r²SCAN gives Sc5AuZn4 [P4/mmm] a formation energy per atom of -0.50 eV/atom.